Simulation summary

| compound | symmetry | system | theory | formation energy with respect to competing phases (LDA) [meV atom⁻¹] |
|---|---|---|---|---|
| Be$_2$Cu | Fd$\bar{3}$m | compare: mixture | LDA against the same mixture | -29 |